When Ho3Fe6Sn5 (Immm) is calculated with DFT-PBE, the lattice parameter a is 4.335 angstrom, the unit-cell parameter b is 10.05 angstrom and the c-axis lattice parameter is 12.34 angstrom.

We ran DFT-PBE on tetragonal Au<sub>2</sub>Sb (#129) and found that its D(E) averaged from about 0.2 eV below to about 0.2 eV above E<sub>F</sub> is 0.443 states/eV per atom.